{"compound": "Sc4Al2YN7", "space_group": "C2/m", "method": "DFT (PBE)", "formation energy [eV per atom]": -1.54}
{"compound": "ordered InTe0.5Se0.5", "space_group": "Cm", "system": "2D form, 1 layer", "method": "r2SCAN+D3(BJ)", "cleavage energy [J/m²]": 0.23}
{"compound": "CV2(010) slab", "space_group": "Pbcn", "system": "11.4 Å film", "method": "DFT (PBEsol)", "density of states within about 0.2 eV of the Fermi level [states/eV per atom]": 0.812}
{"compound": "alpha-cadmium(II) sulfate", "system": "Ag_Cd defect, 1 in 4", "method": "AM05+U", "remark": "doubtful", "net spin moment of the cell [μB]": 0.333, "largest spin moment on one atom [μB]": 0.142}